La5Ge2Bi (I4/mcm) by r²SCAN => N_5d(EF) of La in states/(eV·La atom) 0.96, N_4f(EF) of La in states/(eV·La atom) 0.089, N_4s(EF) of Ge in states/(eV·Ge atom) 0.013, N_4p(EF) of Ge in states/(eV·Ge atom) 0.20, N_6s(EF) of Bi in states/(eV·Bi atom) 0.008, N_6p(EF) of Bi in states/(eV·Bi atom) 0.083
Ta4BTe4 (Pbam) by r2SCAN+rVV10 => N_5d(EF) of Ta in states/(eV·Ta atom) 0.62, N_2p(EF) of B in states/(eV·B atom) 0.007, N_5s(EF) of Te in states/(eV·Te atom) 0.003, N_5p(EF) of Te in states/(eV·Te atom) 0.35
SrScIrO6 (P312) by r²SCAN => N_4d(EF) of Sr in states/(eV·Sr atom) 0.067, N_3d(EF) of Sc in states/(eV·Sc atom) 0.063, N_5d(EF) of Ir in states/(eV·Ir atom) 1.55, N_2p(EF) of O in states/(eV·O atom) 0.47
Ni4RuV (Cmcm) by r²SCAN => N_3d(EF) of V in states/(eV·V atom) 0.45, N_3d(EF) of Ni in states/(eV·Ni atom) 0.54, N_4d(EF) of Ru in states/(eV·Ru atom) 0.53
FeNi2Pt9 (P4/mmm) by r²SCAN => N_3d(EF) of Fe in states/(eV·Fe atom) 0.56, N_3d(EF) of Ni in states/(eV·Ni atom) 2.00, N_5d(EF) of Pt in states/(eV·Pt atom) 0.92
LaPd4Ge (Cmmm) by r²SCAN => N_5d(EF) of La in states/(eV·La atom) 0.47, N_4f(EF) of La in states/(eV·La atom) 0.054, N_4d(EF) of Pd in states/(eV·Pd atom) 0.26, N_4s(EF) of Ge in states/(eV·Ge atom) 0.066, N_4p(EF) of Ge in states/(eV·Ge atom) 0.61
GaRh6Ti (P4/mmm) by r²SCAN => N_3d(EF) of Ti in states/(eV·Ti atom) 0.44, N_4d(EF) of Rh in states/(eV·Rh atom) 0.80, N_4s(EF) of Ga in states/(eV·Ga atom) 0.20, N_4p(EF) of Ga in states/(eV·Ga atom) 0.088
AlCa2Ga3Pd4 (P-4m2) by r²SCAN => N_3d(EF) of Ca in states/(eV·Ca atom) 0.43, N_4d(EF) of Pd in states/(eV·Pd atom) 0.24, N_4s(EF) of Ga in states/(eV·Ga atom) 0.069, N_4p(EF) of Ga in states/(eV·Ga atom) 0.60, N_3p(EF) of Al in states/(eV·Al atom) 0.62
Al2Cu3La (Cmmm) by r²SCAN => N_5d(EF) of La in states/(eV·La atom) 0.72, N_4f(EF) of La in states/(eV·La atom) 0.090, N_3d(EF) of Cu in states/(eV·Cu atom) 0.098, N_3p(EF) of Al in states/(eV·Al atom) 0.46
InSn3 (P2_1/m) by r²SCAN => N_5s(EF) of In in states/(eV·In atom) 0.11, N_5p(EF) of In in states/(eV·In atom) 0.31, N_5s(EF) of Sn in states/(eV·Sn atom) 0.087, N_5p(EF) of Sn in states/(eV·Sn atom) 0.37
Hf4Ni4Si7 (I4/mmm) by r²SCAN => N_5d(EF) of Hf in states/(eV·Hf atom) 0.65, N_3d(EF) of Ni in states/(eV·Ni atom) 0.44, N_3p(EF) of Si in states/(eV·Si atom) 0.17
Al5CrY (P4/mmm) by r²SCAN => N_4d(EF) of Y in states/(eV·Y atom) 0.43, N_3d(EF) of Cr in states/(eV·Cr atom) 0.74, N_3p(EF) of Al in states/(eV·Al atom) 0.22
Pd5Cu2Bi (I4/mmm) by r²SCAN => N_4d(EF) of Pd in states/(eV·Pd atom) 0.44, N_3d(EF) of Cu in states/(eV·Cu atom) 0.24, N_6s(EF) of Bi in states/(eV·Bi atom) 0.060, N_6p(EF) of Bi in states/(eV·Bi atom) 0.74
Cu9Mg2Sr (P6_3/mmc) by r²SCAN => N_4d(EF) of Sr in states/(eV·Sr atom) 0.58, N_3d(EF) of Cu in states/(eV·Cu atom) 0.092
AuRhSr3 (P2_1/c) by r²SCAN => N_4d(EF) of Sr in states/(eV·Sr atom) 0.34, N_4d(EF) of Rh in states/(eV·Rh atom) 0.36, N_5d(EF) of Au in states/(eV·Au atom) 0.019
Al5Ca4 (P6_3/mmc) by r²SCAN => N_3d(EF) of Ca in states/(eV·Ca atom) 0.51, N_3p(EF) of Al in states/(eV·Al atom) 0.30